Calculated properties

With TASK, we obtain for cesium lead iodide (space group Cmcm, No. 63) a calculated bandgap of 3.57 eV.
Calculations on NiHf3P (space group Cmcm, No. 63) with HSE06 yield a calculated bandgap of 0.00 eV.
With r²SCAN, we obtain for CuMo4Ti5 (space group P4/mmm, No. 123) a calculated bandgap of 0.00 eV.
With HSE06+D3, we obtain for CFN (space group Pmmn, No. 59) a calculated bandgap of 7.20 eV.
With PBEsol, we obtain for WSe3O12 (space group C2, No. 5) (-2% uniaxial strain along [001]) (remark: doubtful: the gap is so narrow that the bands may be crossed or inverted) a calculated bandgap of 0.04 eV.
Calculations on VCo (space group Pm-3m, No. 221) (+1% uniaxial strain along [110]) with PBEsol yield a calculated bandgap of 0.00 eV.
With LDA, we obtain for Zn2PbSrO2S2 (space group P3m1, No. 156) a calculated bandgap of 2.13 eV.
Calculations on KGeO2H (space group Cmcm) with PBEsol yield a calculated bandgap of 2.12 eV.